Crystal  Symmetry  Functional  Atomic volume [Å³/atom]
CdZnTe2  P4/mmm  DFT (r2SCAN)  25.9